First-principles data

Formula & Space group & System & Method & Remark & Result \\
\hline
bare Ir(111) & - & C atom (in C2H6ClSi; bonded to 3 H and Si; one of 2 alike) of reacted SiMe2Cl2 (split into C2H6ClSi (on Ir) and Cl (on Ir)), coverage 0.98 per nm² & PBEsol ΔSCF on r²SCAN+rVV10 geometries & its lab check passed, but had no case like this; other products may be lower & core-level C 1s binding energy (from the Fermi level, calibrated to one measured line) 283.44 eV \\
amorphous 1:1:4 indium-gallium-zinc oxide & - & O atom (bonded to 1 In, 1 Ga and 1 Zn; 3.77 Å from the defect) at an O vacancy (charge +2; the missing O was bonded to 1 In, 1 Ga and 1 Zn; nearest metals Ga at 1.9 Å, In at 2.1 Å, Zn at 2.3 Å, Zn at 3.2 Å and Zn at 3.3 Å) & r2SCAN & such values missed their lab check; a learned potential made the glass; includes a lasting rearrangement of the glass & quadrupole coupling C_Q of ¹⁷O 5.57 MHz; field-gradient asymmetry η 0.63 \\
amorphous In-Ga-Zn oxide (In:Ga:Zn = 5:1:3) & - & Zn atom (bonded to 3 O; to 4 O without the defect; 1.73 Å from the defect) at an O vacancy (charge 0; the missing O was bonded to 1 Ga and 2 Zn; nearest metals Ga at 1.6 Å, Zn at 1.7 Å, Zn at 1.7 Å, Zn at 3.0 Å and Zn at 3.2 Å) & r2SCAN & not checked against measurements; a learned potential made the glass; with the core hole its sign may differ & initial-state Zn 1s binding-energy shift (relative to its element's mean in the defect-free film) 0.59 eV; initial-state Zn 1s binding-energy shift (relative to the same atom without the defect) 0.90 eV \\
H-decorated W_In defect in the near-interface region of a-Al2O3 on bixbyite In2O3(001) & - & 3.7 Å past interface 1 into the bixbyite In2O3 & HSE06 & one site in one model; the passivant doesn't stay bonded at the defect; this method missed its lab check & isotropic W-183 hyperfine coupling of the atom with the most spin (charge state +3) -133.0 MHz \\
SiHCl(a) → SiH(a) + Cl(a) on the Co(0001) facet & - & - & harmonic transition-state theory on rev-vdW-DF2 & this method missed its lab check on barriers & log10 of the forward rate constant in s⁻¹ (200 °C) 11.8; log10 of the forward rate constant in s⁻¹ (300 °C) 11.9; log10 of the forward rate constant in s⁻¹ (400 °C) 11.9; log10 of the backward rate constant in s⁻¹ (300 °C, per site at unit coverages) 7.4 \\
amorphous TiO2 with 4.1 OH per nm² & - & reaction Ru(tmm)(CO)3 → Ru(tmm)(CO)2* + CO (Ru(tmm)(CO)3 = tricarbonyl(trimethylenemethane)ruthenium) at a full inhibitor layer of pyridine (bound by pyridine + H* → C5H6N*; 1.4 per nm²), 1.46 nm² cell & r²SCAN+rVV10 & not checked against measurements; one patch of a glass that a learned potential made; the reference layer relaxed to a lower form; the separated products may be too high & reaction energy (from the separated reactants to the separated products) 0.61 eV \\
pair of neutral K and Os atoms in vacuum & - & lowest state found, E(AB) − E(A) − E(B) & scalar-relativistic Hartree-Fock & not checked against measurements; lacks spin-orbit coupling, which matters here & interaction energy (1 Å apart) 147.8 eV; interaction energy (1.1 Å apart) 95.78 eV; interaction energy (1.2 Å apart) 63.66 eV; interaction energy (1.3 Å apart) 43.09 eV; interaction energy (1.4 Å apart) 29.38 eV; interaction energy (1.5 Å apart) 20.09 eV \\
dehydrated amorphous SiO2 with strained, exposed Si sites and 1.4 free OH/nm² & - & Zr atom (in Cl3Zr; bonded to 3 Cl, and to O of the surface) of reacted ZrCl4 (split into Cl3Zr (on O) and Cl (on Si)), at a coverage of 0.69/nm² & r²SCAN ΔSCF on r²SCAN+rVV10 geometries & not checked against measurements; one small patch, and a learned potential made the glass; the surface is metastable, as it has a lower form; other products may be lower; less sure for a transition metal in a compound & core-level Zr 3d5/2 binding-energy shift (relative to Zr bonded to 4 Cl in gaseous ZrCl4) -0.84 eV; initial-state part of the Zr 3d5/2 shift (relative to Zr bonded to 4 Cl in gaseous ZrCl4) -0.30 eV; final-state (screening) part of the Zr 3d5/2 shift (relative to Zr bonded to 4 Cl in gaseous ZrCl4) -0.54 eV \\
Ir(CH2CHCH2)2 adsorbate on the Al/Ir-terminated IrAl(110) facet & - & - & rev-vdW-DF2 & a bond is so stretched that an adsorbate may be little more than its pieces; some starts fell apart, so it may be short-lived & shortest bond from adsorbate Ir to surface Al 2.40 Å; shortest bond from adsorbate Ir to surface Ir 2.65 Å; shortest bond from adsorbate C to surface Ir 2.17 Å; longest C-C bond length within the adsorbate 1.50 Å; Ir-H bond length within the adsorbate 1.95 Å; C-H bond length within the adsorbate 1.15 Å \\
the gas-phase protolysis MoF6 + HI → MoF5I + HF & - & - & ωB97X-D3(BJ) & - & reaction entropy at 298 K and 1 bar 12.8 J/(mol K); zero-point contribution to the reaction enthalpy 4.7 kJ/mol \\
the gas-phase ion-pair formation e⁻ + WCl5(SMe2) → WCl4(SMe2)⁺ + Cl⁻ + e⁻ & - & - & B2GP-PLYP-D3(BJ)//ωB97X-D3(BJ) & not checked against measurements & thermochemical threshold energy at 0 K 6.61 eV \\
niobium subnitride & #162 & N-site Ag, the lowest of the inequivalent sites & r2SCAN & not checked against measurements & solution energy (against bulk Ag and N2) 8.88 eV \\